Simulation summary

Compound; Symmetry; Case; Method; Result
In2Ag2SSe3; #5; under uniaxial strain of -2.25% in the [100] direction; PET-MAD-S 1.6 (machine-learned potential); "ΔE vs. the undeformed cell 1.179 meV/atom; axial stress under uniaxial loading (tensile positive) -0.601 GPa"
In2KCSb; #99; under biaxial strain of +1.5% in the (001) plane; MACE-MPA-0 (machine-learned potential); "ΔE vs. the undeformed cell 2.122 meV/atom; mean in-plane stress σ_∥ (positive = tensile) 0.774 GPa"